Calculated properties

DFT-PBE gives a neutral I-on-As antisite (site 2 of 2) in Sn6As3I2Cl (C2/m) (36-atom cell, from the pure elements) a formation energy of 0.45 eV.
DFT-PBE gives the (100) surface of In4AlP5 (Imm2) (8.3 Å film) an ionization potential of 5.35 eV.